| Formula | System | Theory | Remark | ¹⁷O quadrupole coupling C_Q (eQV_zz/h) [MHz] | Electric field gradient asymmetry parameter |
|---|---|---|---|---|---|
| low-density amorphous InGaZnO4 (5.53 g/cm³) | O atom (bonded to 1 In, 1 Ga and 1 Zn; 3.10 Å from the defect) at an O vacancy (charge 0; the missing O was bonded to 2 In and 2 Ga; nearest metals Ga at 1.7 Å, In at 1.8 Å, In at 2.4 Å, Ga at 2.5 Å and In at 3.3 Å) | r2SCAN meta-GGA | such values missed their lab check; a learned potential made the glass | -4.87 | 0.88 |